gaseous WOCl4(NCMe)⁺, doublet, cation of: (acetonitrile)tetrachlorooxotungsten | ωB97X-D3(BJ) | W-O internuclear distance 1.659 Å | shortest W–Cl bond length (central atom to ligand) 2.217 Å | maximum W–Cl distance (central atom to ligand) 2.408 Å | W-N internuclear distance 2.350 Å | smallest Cl–W–Cl bond angle 63 degrees | largest angle subtended at W by two Cl atoms 152 degrees
the gas-phase reaction Si(OH) → Si + OH | PBE0-D3(BJ) | interatomic distance from silicon to the oxygen atom of the leaving ligand in the reactant 1.650 Å | total WMBO to the leaving ligand 1.06 | relaxed force constant of the cleaved bond, before cleavage 447 N/m | Q_Bader(L), L = leaving ligand, reactant geometry -0.83 e | electronic dissociation energy to unrelaxed fragments 489 kJ/mol
the transition state of the gas-phase reaction HfCpCl3 + cyclo[NHSiH2NHSiH2] → Hf(NHSiH2NHSiH2Cl)CpCl2, singlet path; second reactant: a molecular model of a silazane ring of two Si; surface modeled: silicon nitride | ωB97X-D3(BJ) | breaking hafnium–chlorine bond distance 2.68 Å | Mayer bond index of the breaking Hf···Cl bond 0.42 | breaking silicon–nitrogen bond distance 2.16 Å | Mayer bond index of the breaking Si···N bond 0.49 | interatomic distance R(Hf-N) of the incipient bond 2.18 Å | Mayer bond order of the incipient Hf···N bond 0.67
dizirconium silicide [#140], no deviation from stoichiometry | RPBE + transition-state theory with r2SCAN vibrations (remark: the same calculation in r2SCAN missed its lab check on diffusion in compounds; a lower path may exist) | local Arrhenius slope −kB ∂ln D/∂(1/T) at 300 °C for net-transport, non-tracer D of Si within the basal plane 5.07 eV | log10 D of Si (D in cm²/s, net transport, not tracer) at 100 °C, perpendicular to the c axis -68.0 | log10 D of Si (D in cm²/s, net transport, not tracer) at 300 °C, perpendicular to the c axis -44.1 | log10 D of Si (D in cm²/s, net transport, not tracer) at 400 °C, perpendicular to the c axis -37.5
O vacancy with two H inside, in amorphous InGaZnO (cation ratio In:Ga:Zn = 10:1:1), mean across sites, EF at CBM, reservoirs ½O2 and ½H2 | HSE06 (relaxed in HSE06) (remark: a learned potential made the glass; not checked against measurements) | E_f (q = +2) 1.74 eV | E_f (q = 0) 3.75 eV
Ru adatom on a pseudomorphic monolayer of Mo on Ru(0001) | transition-state theory on RPBE with r2SCAN+rVV10's prefactor (remark: not checked against measurements; the added element's arrangement is assumed) | surface-diffusion hop rate per path, lowest-barrier direction, 25 °C 180000 s⁻¹ | surface-diffusion hop rate per path, lowest-barrier direction, 100 °C 5.1e+06 s⁻¹ | surface-diffusion hop rate per path, lowest-barrier direction, 250 °C 2.3e+08 s⁻¹ | surface-diffusion hop rate per path, lowest-barrier direction, 400 °C 1.8e+09 s⁻¹
dimerized Si(100)-(2×1) with each dimer atom's dangling bond saturated by one H, ordered monolayer of the alkyne C12H5F17 (Si-H* + R-C≡CH → Si-CH=CHR*, R = 1H,1H,2H,2H-perfluorodecyl), coverage 3.38 molecules nm⁻², 2 per surface cell | rev-vdW-DF2 | count of tail torsion angles in the gauche state 0 per cell | average number of bonds to the surface 1 per molecule | average C–Si bond length (molecule–surface) 1.88 Å
Al-doped antipolar o-Hf0.5Zr0.5O2 (Pbca), Al on 6.25% of cation sites, 1.56% compensating and 3.12% uncompensated V_O as fractions of O sites, zero stress, one Hf15Zr15Al2O61 special quasirandom structure (SQS) | r2SCAN+rVV10 | effective CN of Al 4.9 | average first-shell bond length of Al 1.903 Å | effective CN of Hf 6.7 | average first-shell bond length of Hf 2.126 Å | effective CN of Zr 6.2 | average first-shell bond length of Zr 2.139 Å
amorphous HfO2 with 6.7 OH per nm², reaction O-[C3H9Si]* + Hf(NMe2)4 → O-Hf(NMe2)3* + [C3H9Si]NMe2 (Hf(NMe2)4 = tetrakis(dimethylamido)hafnium) at a full inhibitor layer of methoxytrimethylsilane (bound by SiMe3(OMe) + H* → SiC3H9* + CH4O; 2.5 per nm²), less one molecule per cell,, 1.19 nm² cell | ωB97M-V//r2SCAN+rVV10 (remark: not checked against measurements; one patch of a glass that a learned potential made) | apparent activation energy relative to the separated reactants 0.11 eV | activation energy from the adsorbed state 1.24 eV | E(adsorbed products) − E(separated reactants) -0.96 eV | energy of the separated products relative to the separated reactants -0.71 eV
gaseous AlF2(C2H5) | RPBE//r2SCAN+rVV10 (remark: only r2SCAN+rVV10 has a lab check's verdict) | energy of dimerization per dimer, negative for a bound dimer -1.44 eV
aqueous Ge-H hydrolysis of the SiGe model cluster GeH2(SiH3)-H by H2O, 3 additional explicit water molecules, pure water, direct pathway without an adduct | ωB97M-V/C-PCM//B3LYP-D4 (remark: this method missed its lab check) | free energy of the pre-reaction complex with respect to the isolated reactants at 25 °C 31.9 kJ/mol | transition-state Gibbs energy with respect to the separated reactants at 25 °C (Ge-O bond forming, Ge-H bond breaking, 4 hydrogen transfers) 200.5 kJ/mol | relative free energy of the product complex (PC) at 25 °C, with the sum of the isolated reactants set to zero 28.3 kJ/mol
Mo(110)-(2×1)-O (θ = 1/2, 3-fold hollow sites), C atom (in C2H6N; bonded to 3 H and N; C-N 1.46 Å) of reacted Ta(NMe2)5 (split into C8H24N4Ta (on Mo and O) and C2H6N (on Mo)), adsorbed at a surface density of 0.89 × 10¹⁴ per cm² | r2SCAN on r2SCAN+rVV10 geometries (remark: other products may be lower) | net Bader charge of the carbon atom in the ground state 0.35 e | q_Bader(C) with the core hole (hole charge included) -0.75 e | core-hole-induced increase in the adsorbate's Bader electron count (overestimates CT) 0.56